Computed values

methyl-functionalized amorphous SiO2 representing SiOCH (Si-CH3 density 2.8 nm⁻², OH density 1.4 nm⁻²) after the surface reaction O-H* + WF6 → O-WF5* + HF, H2 adsorbed, 1.45 nm² cell by transition-state theory on HSE06-D3(BJ)//r²SCAN+rVV10 (remark: not checked against measurements; one patch of a glass that a learned potential made; the slab may have a lower form) → Arrhenius activation energy of molecular desorption at 250 °C 0.02 eV, 150 °C rate constant for desorption as the intact molecule, as log10(k/s⁻¹) 12.1, 250 °C rate constant for desorption as the intact molecule, as log10(k/s⁻¹) 12.2, 350 °C rate constant for desorption as the intact molecule, as log10(k/s⁻¹) 12.2, 450 °C rate constant for desorption as the intact molecule, as log10(k/s⁻¹) 12.2